Relaxed structures from a DFT study of these cases:
- a 2-atom Sn cluster on a free monolayer of MoS2, with one top S in 16 missing
- a single Sn adatom on a free monolayer of MoS2, with one top S in 16 missing
- a 3-atom Sn cluster on a free monolayer of MoS2, with one top S in 16 missing
- a 4-atom Sn cluster on a free monolayer of MoS2, with one top S in 16 missing
- a 5-atom Sn cluster on a free monolayer of MoS2, with one top S in 16 missing
- a 6-atom Sn cluster on a free monolayer of MoS2, with one top S in 16 missing

They can include metastable forms and reference structures, such as a clean host or a free molecule. Learned potentials proposed many of the starting structures, and made any amorphous part.

A slab (Mo16S31Sn6), relaxed in r2SCAN+rVV10 with the first atom held:
53
Lattice="12.6927 0 0 -6.3464 10.9922 0 0 0 21.7" pbc="T T F"
S 1.587 0.916 2.052
S 4.808 0.887 2.071
S 7.973 0.886 2.093
S 11.123 0.908 2.084
S 9.549 3.645 2.106
S 0.018 3.656 2.089
S 3.201 3.667 2.092
S 6.382 3.654 2.1
S -1.553 6.379 2.105
S 1.616 6.39 2.111
S 4.773 6.385 2.117
S 7.977 6.374 2.108
S -3.12 9.088 2.075
S 0.048 9.114 2.086
S 3.189 9.109 2.106
S 6.357 9.115 2.158
Mo 0.005 1.825 3.635
Mo 3.198 1.811 3.598
Mo 6.391 1.814 3.639
Mo -1.535 10.032 3.623
Mo -4.698 10.064 3.599
Mo 4.748 10.079 3.646
Mo 9.549 1.812 3.654
Mo -1.555 4.556 3.665
Mo 1.597 4.56 3.658
Mo 4.793 4.554 3.666
Mo 7.969 4.553 3.666
Mo -3.136 7.276 3.666
Mo 0.028 7.298 3.666
Mo 3.193 7.294 3.681
Mo 6.382 7.255 3.67
Mo 1.61 10.044 3.653
S 1.614 0.869 5.118
S 4.781 0.887 5.141
S 7.96 0.89 5.204
S 11.136 0.898 5.218
S 0.025 3.634 5.214
S 3.192 3.603 5.186
S 6.38 3.63 5.213
S 9.553 3.635 5.22
S -1.552 6.382 5.227
S 1.606 6.379 5.228
S 4.79 6.383 5.24
S 7.971 6.382 5.24
S 0.025 9.135 5.211
S 3.201 9.139 5.226
S -3.157 9.152 5.161
Sn 6.384 9.151 5.668
Sn 1.64 1 7.716
Sn 4.95 0.966 7.758
Sn 3.24 3.465 7.827
Sn -2.929 9.183 7.825
Sn 6.847 9.438 8.447

A slab (Mo16S31Sn6), relaxed in PBEsol with the first atom held:
53
Lattice="12.6927 0 0 -6.3464 10.9922 0 0 0 21.7" pbc="T T F"
S 1.587 0.916 2.052
S 11.071 0.902 2.027
S 0.007 3.677 2.011
S 9.472 3.67 2.038
S 4.736 0.912 2.082
S 7.883 0.899 2.053
S 3.174 3.66 2.067
S 6.316 3.666 2.082
S -1.61 6.431 2.054
S 1.586 6.418 2.052
S 4.741 6.413 2.102
S 7.913 6.422 2.086
S -3.173 9.129 2.068
S 3.135 9.124 2.063
S 6.331 9.132 2.135
S -0.022 9.158 2.064
Mo -0.023 1.837 3.552
Mo 3.153 1.841 3.626
Mo 6.326 1.827 3.624
Mo 9.478 1.824 3.575
Mo -1.597 4.573 3.556
Mo 1.581 4.587 3.595
Mo 4.735 4.576 3.636
Mo 7.91 4.589 3.619
Mo -3.188 7.318 3.639
Mo -0.001 7.319 3.603
Mo 3.141 7.317 3.637
Mo -4.742 10.078 3.594
Mo -1.603 10.062 3.62
Mo 1.562 10.066 3.612
Mo 4.705 10.077 3.591
Mo 6.336 7.299 3.659
S 1.516 0.906 5.136
S 11.085 0.907 5.086
S -0.025 3.651 5.076
S 9.527 3.66 5.1
S -1.576 6.362 5.134
S 4.737 0.907 5.166
S 7.926 0.91 5.153
S 3.139 3.668 5.175
S 6.333 3.662 5.172
S 1.55 6.397 5.171
S 4.729 6.411 5.195
S 7.928 6.406 5.202
S -0.016 9.142 5.164
S -3.201 9.155 5.175
S 3.158 9.16 5.17
Sn 6.34 9.187 5.726
Sn 0.114 3.472 7.644
Sn 0.922 0.351 7.733
Sn 10.749 0.928 7.661
Sn 9.553 3.803 7.744
Sn -1.189 6.128 7.727

A slab (Mo16S31Sn6), relaxed in rev-vdW-DF2 with the first atom held:
53
Lattice="12.6927 0 0 -6.3464 10.9922 0 0 0 21.7" pbc="T T F"
S 1.587 0.916 2.052
S 7.901 0.907 2.049
S 11.084 0.906 2.032
S 0.006 3.676 2.003
S 3.179 3.663 2.048
S 9.485 3.667 2.032
S -1.601 6.435 2.041
S 1.587 6.426 2.037
S 4.745 0.914 2.07
S 6.326 3.667 2.064
S 4.743 6.416 2.071
S 7.925 6.421 2.061
S -3.179 9.145 2.064
S 3.15 9.139 2.053
S -0.015 9.164 2.056
S 6.34 9.151 2.117
Mo -0.016 1.843 3.576
Mo 3.164 1.847 3.63
Mo 6.333 1.833 3.631
Mo 9.492 1.827 3.598
Mo -1.593 4.583 3.57
Mo 1.587 4.593 3.595
Mo 4.743 4.582 3.632
Mo 7.915 4.591 3.62
Mo -3.186 7.323 3.64
Mo 0.004 7.328 3.614
Mo 3.152 7.322 3.635
Mo 6.339 7.311 3.638
Mo -4.751 10.079 3.626
Mo -1.597 10.069 3.631
Mo 1.571 10.072 3.622
Mo 4.725 10.071 3.614
S 11.102 0.904 5.137
S -0.015 3.665 5.099
S 9.527 3.669 5.133
S 1.532 0.917 5.167
S 4.744 0.915 5.195
S 7.928 0.914 5.186
S 3.15 3.676 5.195
S 6.337 3.671 5.195
S -1.582 6.381 5.157
S 1.569 6.404 5.19
S 4.743 6.423 5.209
S 7.921 6.421 5.214
S -3.192 9.153 5.208
S -0.007 9.151 5.195
S 3.167 9.155 5.199
Sn 6.34 9.157 5.83
Sn 0.094 3.678 7.716
Sn 1.205 0.823 7.845
Sn 10.898 0.917 7.776
Sn 9.45 3.761 7.8
Sn -1.428 6.245 7.823

A slab (Mo16S31Sn6), relaxed in PBEsol with the first atom held:
53
Lattice="12.6927 0 0 -6.3464 10.9922 0 0 0 21.7" pbc="T T F"
S 1.587 0.916 2.052
S 4.755 0.901 2.039
S 7.933 0.905 2.033
S 0.002 3.648 2.046
S 3.171 3.646 2.048
S 6.348 3.649 2.049
S 9.523 3.645 2.05
S -1.589 6.385 2.047
S 1.591 6.384 2.046
S -3.168 9.12 2.038
S -0.007 9.127 2.024
S 11.112 0.918 2.052
S 4.751 6.383 2.062
S 7.944 6.383 2.06
S 3.167 9.114 2.054
S 6.347 9.126 2.139
Mo 0.007 1.83 3.601
Mo 3.182 1.822 3.599
Mo 6.346 1.813 3.586
Mo 9.514 1.818 3.597
Mo -1.583 4.558 3.599
Mo 1.585 4.559 3.6
Mo 4.755 4.552 3.6
Mo 7.941 4.551 3.601
Mo 6.351 7.247 3.622
Mo -3.164 7.299 3.604
Mo 0.002 7.301 3.589
Mo 3.163 7.279 3.612
Mo -4.715 10.078 3.592
Mo -1.582 10.051 3.575
Mo 1.564 10.058 3.569
Mo 4.724 10.089 3.595
S 1.594 0.901 5.144
S 4.767 0.89 5.132
S 7.922 0.891 5.13
S 11.114 0.897 5.136
S 3.172 3.647 5.149
S 6.347 3.636 5.141
S 0 3.656 5.147
S -1.576 6.389 5.145
S -3.155 9.143 5.137
S -0.004 9.138 5.126
S 3.16 9.151 5.105
S 9.525 3.641 5.152
S 1.572 6.383 5.152
S 4.751 6.364 5.168
S 7.953 6.372 5.169
Sn 6.351 9.114 5.622
Sn 2.458 9.573 7.621
Sn -4.816 10.644 7.671
Sn 10.44 1.01 7.81
Sn 5.219 9.131 8.334
Sn -0.218 0.541 9.785

A slab (Mo16S31Sn6), relaxed in rev-vdW-DF2 with the first atom held:
53
Lattice="12.6927 0 0 -6.3464 10.9922 0 0 0 21.7" pbc="T T F"
S 1.587 0.916 2.052
S 4.757 0.907 2.032
S 7.937 0.908 2.032
S 0.005 3.648 2.048
S 9.525 3.647 2.05
S 3.175 3.652 2.047
S 6.348 3.656 2.047
S -1.587 6.386 2.044
S 1.598 6.388 2.048
S -3.171 9.125 2.036
S -0.001 9.131 2.02
S 11.115 0.914 2.056
S 4.755 6.392 2.067
S 7.94 6.39 2.061
S 3.174 9.121 2.058
S 6.347 9.133 2.146
Mo 0.008 1.83 3.622
Mo 3.186 1.826 3.613
Mo 6.346 1.818 3.6
Mo 9.516 1.821 3.617
Mo -1.58 4.561 3.617
Mo 1.587 4.563 3.62
Mo 4.757 4.556 3.62
Mo 7.941 4.556 3.619
Mo -3.162 7.301 3.619
Mo 0.004 7.305 3.605
Mo 3.166 7.286 3.635
Mo -4.716 10.08 3.618
Mo -1.58 10.057 3.586
Mo 1.567 10.062 3.587
Mo 4.73 10.09 3.629
Mo 6.354 7.258 3.65
S 1.6 0.911 5.183
S 4.769 0.893 5.166
S 7.919 0.897 5.164
S 11.114 0.906 5.183
S 3.175 3.648 5.188
S 6.349 3.639 5.18
S 9.526 3.647 5.189
S 0.002 3.659 5.188
S -1.574 6.393 5.182
S 1.573 6.387 5.191
S 4.752 6.367 5.212
S 7.959 6.375 5.21
S -3.143 9.142 5.17
S -0.007 9.143 5.158
S 3.155 9.154 5.153
Sn 6.359 9.12 5.685
Sn 2.428 9.566 7.713
Sn -4.765 10.644 7.761
Sn 10.434 1.037 7.915
Sn 5.224 9.109 8.435
Sn -0.187 0.554 9.896
